Calculated properties

orthorhombic HfTiN (Pmn21) by MACE-MPA-0 (machine-learned potential) => lowest optical phonon at the zone centre (negative if imaginary) 63.11 cm⁻¹
trigonal Li3LaCSe (P3m1) by GGA-PBE => lowest optical phonon at the zone centre (negative if imaginary) 85.61 cm⁻¹
monoclinic TaNb3AsP3 (Cm) by GGA-PBE => lowest optical phonon at the zone centre (negative if imaginary) 132.6 cm⁻¹
rhombohedral LiGaAsI (R3m) by GGA-PBE => lowest optical phonon at the zone centre (negative if imaginary) 37.15 cm⁻¹
orthorhombic ordered NiGe0.5Si0.5 (Pmm2) by LDA => lowest optical phonon at the zone centre (negative if imaginary) 143.8 cm⁻¹
tetragonal Fe2CoPd (P4/mmm) by SevenNet-l3i5 (machine-learned potential) (remark: doubtful: it relaxed to a cell whose proportions differ from the given one's by over 8%) => lowest optical phonon at the zone centre (negative if imaginary) -182.7 cm⁻¹
monoclinic GdGaO3 (C2/m) by SevenNet-0 (machine-learned potential) => lowest optical phonon at the zone centre (negative if imaginary) 86.49 cm⁻¹
monoclinic La2NiSnO6 (P21/c) by GGA-PBE => lowest optical phonon at the zone centre (negative if imaginary) 73.51 cm⁻¹
NbW2CN2 (C2) by PET-OMAD-S (machine-learned potential) => lowest optical phonon at the zone centre (negative if imaginary) 196.8 cm⁻¹
SrZrO2 (R3m) by GGA-PBEsol => lowest optical phonon at the zone centre (negative if imaginary) 90.50 cm⁻¹
trigonal MgCdZnO3 (P3m1) by MACE-MPA-0 (machine-learned potential) => lowest optical phonon at the zone centre (negative if imaginary) 98.74 cm⁻¹
HgZnSe2 (P3m1) by GGA-PBEsol => lowest optical phonon at the zone centre (negative if imaginary) 28.32 cm⁻¹
tetragonal SnSi2Ge3 (I-4m2) by GGA-PBEsol => lowest optical phonon at the zone centre (negative if imaginary) 59.10 cm⁻¹
Al4PAs2Sb (R3m) by SevenNet-0 (machine-learned potential) => lowest optical phonon at the zone centre (negative if imaginary) 43.88 cm⁻¹
monoclinic YSc3In2N6 (C2/m) by PET-OMat-S (machine-learned potential) => lowest optical phonon at the zone centre (negative if imaginary) 123.0 cm⁻¹
orthorhombic IrPtSi2 (Pmc21) by PET-OMAD-S (machine-learned potential) => lowest optical phonon at the zone centre (negative if imaginary) 55.65 cm⁻¹